{"formula": "amorphous InGaZnO4", "case": "Zn atom (with a share of the trapped electrons; neighbours O at 2.03, 2.04, 2.09 and 2.26 Å; nearest metal In at 2.64 Å; 1.91 Å from the defect) at an O vacancy (charge 0; the missing O was bonded to 1 In, 1 Ga and 2 Zn; nearest metals In at 1.7 Å, Zn at 1.9 Å, Zn at 2.1 Å, Ga at 2.6 Å and In at 3.3 Å)", "xc": "r2SCAN", "remark": "such values missed their lab check; a learned potential made the glass", "zinc-67 quadrupolar coupling C_Q [MHz]": -12.8, "ηQ": 0.74}
{"formula": "Sn(NMe2)4 adsorbed on α-cristobalite SiO2(101) with 4.9 Si-CH3 per nm²", "case": "coverage 0.61 per nm², intact", "xc": "r2SCAN+rVV10", "remark": "at best metastable, as a reacted form is lower in r2SCAN+rVV10", "shortest nonbonded Sn···H distance between adsorbate Sn and surface H [angstrom]": 3.14, "largest Δr(Sn–N) upon adsorption [angstrom]": 0.019}